First-principles data

PBE+D3(BJ) predicts that In2PAs(11-20) (P3m1) (thickness t = 10.7 Å) has a computed band gap of 0.96 eV.
MACE-MPA-0 (machine-learned potential) gives Mg3SnSe4 (Pm-3m) a bulk modulus of 58 GPa.
HSE gives a sheet of W4Se7S (remark: doubtful) an electron affinity of 3.28 eV.
GGA-PBE predicts that Ca2SiCO6 (R32) has an electron effective mass of 0.72 m_e.
r²SCAN predicts that a neutral native magnesium interstitial (Mg(i)) in MgAl2S2Se2 (I4_1md) (supercell size: 28 atoms) has a computed widest gap near the Fermi level of 1.362 eV and a computed gap between filled and empty levels of 0.000 eV.
GGA-PBEsol gives a neutral hydrogen interstitial defect (H(i)) in Re2RuPtSi2 (Pmn2_1) (supercell size: 24 atoms) a largest shift of a host atom of 0.098 Å.
GGA-PBE gives MnCoNi6 (P4/mmm) a volume of 11.2 Å³/atom.
GGA-PBEsol predicts that the (110) surface of Mn2CoNi (P4/mmm) (8.1 Å film) has a mean distance to the nearest neighbour of 2.386 Å, a distance between the film's outermost nuclei of 6.117 Å and a shortest distance between two atoms of 2.305 Å.
GGA-PBEsol gives a neutral arsenic vacancy (V(As)) in Al3As2Sb (I-4m2) (30-atom host supercell, chemical potentials taken from the elemental phases) a formation energy of 3.84 eV.
WC gives CoNi2Cu (Pmm2) a magnetic moment of 0.70 μB/atom.
GGA-PBEsol predicts that EuZn3(110) (Fm-3m) (thickness t = 7.0 Å) has a largest spin moment on one atom of 6.605 μB.
revTPSS gives a neutral native oxygen interstitial (O(i)) in wurtzite magnesium oxide (P6_3mc) (supercell size: 36 atoms) a computed widest gap near the Fermi level of 3.308 eV and a computed gap between filled and empty levels of 3.308 eV. Experiment gives undoped MgO (rock-salt, Fm-3m) a band gap of 8.0 eV (approximate value).
GGA-PBEsol predicts that GaAl3O6(11-20) (R-3) (thickness t = 7.3 Å) has an ionization potential of 7.32 eV.
PBE+D3(BJ) gives a sheet of 3R-niobium diselenide (2-layer slab) a cleavage energy of 0.62 J/m2.
PBE+D3(BJ) gives HfZrV2Te8 (P2/m) a density of 7.421 g/cm³, a mean distance to the nearest neighbour of 2.782 Å, a lattice constant a of 6.524 Å, a lattice constant b of 3.741 Å, a lattice constant c of 12.76 Å and a β of the conventional cell of 90.23 °.
r²SCAN predicts that Ru4Ge3Si (R3) has a lattice constant a of 6.849 Å and a lattice constant c of 8.276 Å.